* bare (100) face of copper, reaction Ru(EtCp)2 → C14H17Ru* + H* (by C-H scission; Ru(EtCp)2 = bis(ethylcyclopentadienyl)ruthenium) at a full inhibitor layer of aniline (bound by aniline → C6H6N* + ½ H2; 3.9 per nm²), in-plane cell area 1.01 nm²: rev-vdW-DF2//r²SCAN+rVV10 (remark: not checked against measurements) saddle-point energy relative to the isolated reactants 2.20 eV, shift of the transition-state energy by the inhibitor, inhibited less uninhibited surface, each at its best site 1.91 eV, energy of the adsorbed products relative to the separated reactants 1.84 eV
* a-HfO<sub>2</sub> slab with 6.7 surface OH per nm², reaction O-H* + Hf(NMe2)4 → O-Hf(NMe2)3* + HNMe2 (Hf(NMe2)4 = tetrakis(dimethylamido)hafnium) at a full inhibitor layer of isopropanol (bound by iPrOH + OH* → C3H7O* + H2O; 5.0 per nm²), less one molecule per cell,, in-plane cell area 1.19 nm²: HSE06-D3(BJ)//r²SCAN+rVV10 (remark: not checked against measurements; one patch of a glass that a learned potential made) saddle-point energy relative to the isolated reactants 1.88 eV, activation barrier relative to the adsorbed state 2.63 eV, shift of the transition-state energy by the inhibitor, inhibited less uninhibited surface, each at its best site 3.93 eV, energy of the adsorbed products relative to the separated reactants 1.16 eV, ΔE, separated reactants → separated products 0.91 eV
* bare (110) face of tungsten, reaction Mo(PhEt)2 → C16H19Mo* + H* (by C-H scission; Mo(PhEt)2 = bis(ethylbenzene)molybdenum) at a full inhibitor layer of aniline (bound by aniline → C6H6N* + ½ H2; 2.7 per nm²), in-plane cell area 1.48 nm²: rev-vdW-DF2//r²SCAN+rVV10 (remark: not checked against measurements; a structure isn't fully relaxed) saddle-point energy relative to the isolated reactants 0.42 eV, shift of the transition-state energy by the inhibitor, inhibited less uninhibited surface, each at its best site 3.67 eV, energy of the adsorbed products relative to the separated reactants -0.54 eV
* bare (0001) face of ruthenium, reaction Co(CO)3(NO) → Co(CO)3(NO)* (between the inhibitors) at a full inhibitor layer of (dimethylamino)trimethylsilane (bound by SiMe3(NMe2) → SiC5H14N* + ½ H2; 1.9 per nm²), in-plane cell area 1.57 nm²: optB88-vdW//r²SCAN+rVV10 (remark: not checked against measurements; the inhibitors move aside, over an unknown barrier; the top may be a constrained point on the way into the layer) saddle-point energy relative to the isolated reactants 0.18 eV, activation barrier relative to the adsorbed state 0.67 eV